Computed values

Task: estimate the HSE result for cubic Cs2KNiF6 [Fm-3m].
Answer: largest local magnetic moment (spin contribution) 1.043 μ_B

Q: What does WC give for the (110) facet of triclinic CuV2O6 (copper(II) metavanadate) [P-1] (6.4 Å film)?
A: The largest local magnetic moment (spin contribution) is 0.551 μ_B.

Task: estimate the r²SCAN result for the (010) facet of triclinic BaVSn2F8 [P-1] (11.0 Å film).
Answer: largest local magnetic moment (spin contribution) 2.336 μ_B

Q: What does LDA give for the (010) surface of CaMnF6 [C2/m] (5.7 Å film)?
A: The largest local magnetic moment (spin contribution) is 2.756 μ_B.

Q: What does r2SCAN+rVV10 give for trigonal Rb2OsF6 [P-3m1]?
A: The largest local magnetic moment (spin contribution) is 1.196 μ_B.

Task: estimate the r²SCAN result for monoclinic BaV3O8 [P2_1/m].
Answer: largest local magnetic moment (spin contribution) 0.703 μ_B

Q: What does BEEF-vdW give for BaLaNiRuO6 [I-4]?
A: The largest local magnetic moment (spin contribution) is 1.965 μ_B.

Task: estimate the SOGGA result for BaRhSbO6 [P312].
Answer: largest local magnetic moment (spin contribution) 1.021 μ_B